Computed values

With r2SCAN+rVV10, we obtain for Cm2AsSe [#166] a dNN(Cm–As) of 2.90 Å and a dNN(Cm–Se) of 2.98 Å.